Computed values

## O vacancy with added N near the amorphous Al2O3/amorphous In3GaZn2O8 interface, 0.4 Å into the amorphous Al2O3 from interface 2
HSE06 hybrid DFT results
remark: one site in one model; a nearby site is lower; a lower state of another sort isn't counted; includes a wider rearrangement of the stack; a lower structure may be missing; not checked against measurements
detachment energy of nitrogen as a free atom, with the charge state staying at +2: 3.08 eV
binding energy Eb referenced to an isolated N atom, positive for a bound state, for the Fermi level at the valence band maximum of amorphous In3GaZn2O8: 5.97 eV
detachment energy of nitrogen as a free atom when the Fermi level lies at midgap of amorphous In3GaZn2O8: 3.71 eV
energy required to remove the N atom to a free atom, with the Fermi level at the CBM of amorphous In3GaZn2O8: 4.32 eV

## O vacancy with added N near the amorphous SiO2/amorphous InGaZnO4 interface, 0.3 Å into the amorphous SiO2 from interface 1
HSE06 hybrid DFT results
remark: one site in one model; a nearby site is lower; a lower state of another sort isn't counted; the passivant doesn't stay bonded at the defect; includes a wider rearrangement of the stack; an unsure charge correction; its depth differs with its charge; not checked against measurements
binding energy Eb referenced to an isolated N atom, positive for a bound state, for the Fermi level at the valence band maximum of amorphous InGaZnO4: 5.95 eV

## O vacancy with added N near the amorphous HfO2/amorphous InGa3Zn2O8 interface, 0.2 Å into the amorphous HfO2 from interface 1
HSE06 hybrid DFT results
remark: one site in one model; not checked against measurements
detachment energy of nitrogen as a free atom, with the charge state staying at 0: 3.87 eV

## O vacancy with added N near the amorphous Al2O3/amorphous InGaZnO4 interface, 0.6 Å into the amorphous Al2O3 from interface 1
HSE06 hybrid DFT results
remark: one site in one model; not checked against measurements
detachment energy of nitrogen as a free atom, with the charge state staying at 0: 6.15 eV

## O vacancy with added N near the amorphous Al2O3/amorphous InGaZn4O7 interface, 1.9 Å into the amorphous Al2O3 from interface 1
HISS results
remark: one site in one model; a lower structure may be missing; includes a wider rearrangement of the stack; not checked against measurements
binding energy Eb referenced to an isolated N atom, positive for a bound state, for the Fermi level at the valence band maximum of amorphous InGaZn4O7: 5.70 eV
detachment energy of nitrogen as a free atom when the Fermi level lies at midgap of amorphous InGaZn4O7: 2.30 eV

## O vacancy with added N near the interface of monoclinic HfO2(001) on amorphous SiO2, 0.2 Å into the monoclinic HfO2 from interface 1
HISS results
remark: one site in one model; the defect moves or rebonds away from this site; not checked against measurements
binding energy (positive if bound) relative to a free N atom (Fermi level at mid-gap of monoclinic HfO2): 2.03 eV

## an O vacancy with added N near the interface of amorphous Al2O3 on amorphous InGa3Zn2O8, 1.2 Å into the amorphous Al2O3 from interface 1
r2SCAN meta-GGA results
remark: one site in one model; includes a wider rearrangement of the stack; not checked against measurements
detachment energy of nitrogen as a free atom, with the charge state staying at +1: 4.34 eV

## an O vacancy with added N near the interface of amorphous HfO2 on amorphous In2O3, 0.0 Å into the amorphous HfO2 from interface 1
HSE06 hybrid DFT results
remark: one site in one model; a lower structure may be missing; not checked against measurements
energy required to remove the N atom to a free atom, with the Fermi level at the CBM of amorphous In2O3: 2.96 eV

## an O vacancy with added N near the interface of amorphous HfO2 on amorphous InGaZn4O7, 0.9 Å into the amorphous InGaZn4O7 from interface 2
r2SCAN meta-GGA results
remark: one site in one model; not checked against measurements
detachment energy of nitrogen as a free atom, with the charge state staying at 0: 3.91 eV
energy required to remove the N atom to a free atom, with the Fermi level at the CBM of amorphous InGaZn4O7: 4.45 eV

## O vacancy with added N near the amorphous HfO2/amorphous In3GaZn2O8 interface, 2.9 Å into the amorphous In3GaZn2O8 from interface 1
HSE06 hybrid DFT results
remark: one site in one model; not checked against measurements
detachment energy of nitrogen as a free atom, with the charge state staying at +1: 2.83 eV
detachment energy of nitrogen as a free atom, with the charge state staying at 0: 3.42 eV